gas-phase dissociative electron attachment e⁻ + GaMe3(NHMe2) → GaMe3⁻ + HNMe2 | ωB97M-V//ωB97X-D3(BJ) (remark: not checked against measurements) | thermochemical threshold energy at 0 K: 1.05 eV
gas-phase dissociative electron attachment e⁻ + YH(NHMe)2 → YH(NHMe) + NHMe⁻ | PBE0-D3(BJ)//ωB97X-D3(BJ) (remark: not checked against measurements) | thermochemical threshold energy at 0 K: 3.49 eV
the gas-phase ion-pair formation e⁻ + NHBr2 → NBr2⁺ + H⁻ + e⁻ | r2SCAN-D4//ωB97X-D3(BJ) (remark: not checked against measurements) | thermochemical threshold energy at 0 K: 12.09 eV
gas-phase dissociative ionization e⁻ + Sr(C5Me5)2 → Sr(C5Me5) + C5Me5⁺ + 2 e⁻ | ωB97M-V//ωB97X-D3(BJ) (remark: not checked against measurements) | thermochemical threshold energy at 0 K: 10.30 eV
dissociative attachment process e + MoOCl4 → Cl⁻ + MoOCl3 in the gas phase | CCSD(T)//ωB97X-D3(BJ) (remark: not checked against measurements; some of this molecule's thresholds have a large triples correction) | thermochemical threshold energy at 0 K: -1.50 eV
electron-impact fragmentation of W(CF3)Cl5 gas into the cation W(CF3)Cl4⁺ and the atomic anion Cl⁻ | PBE0-D3(BJ)//ωB97X-D3(BJ) (remark: not checked against measurements) | thermochemical threshold energy at 0 K: 7.09 eV
gas-phase dissociative ionization e⁻ + SiH2F(NsBu2) → SiH2F + NsBu2⁺ (rearranged) + 2 e⁻ | ωB97M-V//ωB97X-D3(BJ) (remark: not checked against measurements) | thermochemical threshold energy at 0 K: 8.72 eV
the gas-phase dissociative ionization e⁻ + SiMe3(iPr) → SiMe2(iPr) + CH3⁺ + 2 e⁻ | B2GP-PLYP-D3(BJ)//ωB97X-D3(BJ) (remark: not checked against measurements) | thermochemical threshold energy at 0 K: 13.62 eV
CoF2 + Cl⁺ + 2e⁻ channel in the electron ionization of gas-phase CoF2Cl | PBE0-D3(BJ)//ωB97X-D3(BJ) (remark: not checked against measurements) | thermochemical threshold energy at 0 K: 15.04 eV
CF3CO + F⁺ + 2e⁻ channel in the electron ionization of gas-phase CF3COF, parent molecule: trifluoroacetyl fluoride | ωB97M-V//ωB97X-D3(BJ) | thermochemical threshold energy at 0 K: 22.53 eV
fragmentation of a free Co(NO) molecule into Co⁺ + NO⁻ by inelastic electron scattering | B2GP-PLYP-D3(BJ)//ωB97X-D3(BJ) (remark: not checked against measurements; a ground state's spin is unsure; lacks the spin-orbit correction) | thermochemical threshold energy at 0 K: 7.90 eV
the gas-phase dissociative ionization e⁻ + AlH(OH2) → Al(OH2) + H⁺ + 2 e⁻ | CCSD(T)//ωB97X-D3(BJ) (remark: not checked against measurements; a structure keeps a stray imaginary mode) | thermochemical threshold energy at 0 K: 16.71 eV
dissociative attachment process e + C2F3 → F⁻ + CF2C in the gas phase, parent molecule: trifluorovinyl radical | r2SCAN-D4//ωB97X-D3(BJ) (remark: not checked against measurements) | thermochemical threshold energy at 0 K: 1.63 eV
S⁻ + Al channel in DEA to gaseous AlS | B2GP-PLYP-D3(BJ)//ωB97X-D3(BJ) (remark: not checked against measurements) | thermochemical threshold energy at 0 K: 2.14 eV
gas-phase dissociative electron attachment e⁻ + EtC≡CEt → CH3CH2CCCH2CH2 + H⁻, parent molecule: 3-hexyne | PBE0-D3(BJ)//ωB97X-D3(BJ) (remark: not checked against measurements) | thermochemical threshold energy at 0 K: 3.59 eV
gas-phase dissociative ionization e⁻ + CH2=CMeCOOMe → CH3C(CH2)C(O)OCH2⁺ + H + 2 e⁻, parent molecule: methyl methacrylate | r2SCAN-D4//ωB97X-D3(BJ) | thermochemical threshold energy at 0 K: 11.13 eV
the gas-phase dissociative electron attachment e⁻ + CH2FCF2 → CH2=CF2 + F⁻, parent molecule: 1,1,2-trifluoroethyl radical | ωB97M-V//ωB97X-D3(BJ) (remark: not checked against measurements) | thermochemical threshold energy at 0 K: -1.38 eV
the gas-phase dissociative ionization e⁻ + MnO2Cl → MnOCl + O⁺ + 2 e⁻ | ωB97M-V//ωB97X-D3(BJ) (remark: not checked against measurements; unsure, as CCSD(T) disagrees; a ground state's spin is unsure; spin-contaminated) | thermochemical threshold energy at 0 K: 16.90 eV
electron-impact fragmentation of Ta(SiCl3)Cl4 gas into the positive ion TaCl4⁺ and the negative ion SiCl3⁻ | ωB97M-V//ωB97X-D3(BJ) (remark: not checked against measurements) | thermochemical threshold energy at 0 K: 6.15 eV
the gas-phase dissociative ionization e⁻ + SnCl3(acac) → SnCl2(acac)⁺ + Cl + 2 e⁻, acac: acetylacetonato | r2SCAN-D4//ωB97X-D3(BJ) (remark: not checked against measurements) | thermochemical threshold energy at 0 K: 10.15 eV
electron-impact fragmentation of GeCl3I gas into the cation GeCl3⁺ and the atomic anion I⁻ | ωB97M-V//ωB97X-D3(BJ) (remark: not checked against measurements) | thermochemical threshold energy at 0 K: 7.99 eV
the gas-phase dissociative ionization e⁻ + Se(SH)2 → Se(SH)⁺ + SH + 2 e⁻ | r2SCAN-D4//ωB97X-D3(BJ) (remark: not checked against measurements; a ground state's spin is unsure) | thermochemical threshold energy at 0 K: 11.15 eV
gas-phase ion-pair formation e⁻ + InBr3(SMe2) → InBr2(SMe2)⁺ + Br⁻ + e⁻ | ωB97M-V//ωB97X-D3(BJ) (remark: not checked against measurements) | thermochemical threshold energy at 0 K: 6.79 eV
gas-phase ion-pair formation e⁻ + CpH → C5H5⁺ (SMILES [C]1=CCC=C1) + H⁻ + e⁻, parent molecule: cyclopentadiene | ωB97M-V//ωB97X-D3(BJ) (remark: not checked against measurements) | thermochemical threshold energy at 0 K: 12.19 eV
the gas-phase dissociative electron attachment e⁻ + IrCl(CO)2 → IrCl(CO)⁻ + CO | PBE0-D3(BJ)//ωB97X-D3(BJ) (remark: not checked against measurements) | thermochemical threshold energy at 0 K: -0.48 eV
the gas-phase dissociative ionization e⁻ + Si(OMe)2(OiPr) → Si(OMe)2 + OiPr⁺ (rearranged) + 2 e⁻ | PBE0-D3(BJ)//ωB97X-D3(BJ) (remark: not checked against measurements) | thermochemical threshold energy at 0 K: 8.52 eV
gas-phase EI fragmentation pathway MoO2Cl(OH) + e⁻ → [MoO2Cl]⁺ + OH + 2e⁻ | r2SCAN-D4//ωB97X-D3(BJ) (remark: not checked against measurements) | thermochemical threshold energy at 0 K: 13.89 eV
gas-phase dissociative electron attachment e⁻ + RuCpEt(CO)2 → RuCp(CO)2 + C2H5⁻ | ωB97M-V//ωB97X-D3(BJ) (remark: not checked against measurements) | thermochemical threshold energy at 0 K: 2.45 eV
gas-phase dissociative ionization e⁻ + BCl3(thf) → BCl3⁺ + THF + 2 e⁻, thf: tetrahydrofuran | B2GP-PLYP-D3(BJ)//ωB97X-D3(BJ) (remark: not checked against measurements) | thermochemical threshold energy at 0 K: 12.16 eV
electron ionization of gaseous NiCl2(C2H4) with neutral loss of NiCl2 to leave C2H4⁺ and 2 free electrons | r2SCAN-D4//ωB97X-D3(BJ) (remark: not checked against measurements) | thermochemical threshold energy at 0 K: 10.82 eV
dissociative attachment process e + SiH2(CF3) → H + SiH(CF3)⁻ in the gas phase | ωB97M-V//ωB97X-D3(BJ) (remark: not checked against measurements) | thermochemical threshold energy at 0 K: 1.05 eV
gas-phase ion-pair formation e⁻ + SiMe2(SiMe3) → SiMe(SiMe3)⁺ + CH3⁻ + e⁻ | CCSD(T)//ωB97X-D3(BJ) (remark: not checked against measurements) | thermochemical threshold energy at 0 K: 9.94 eV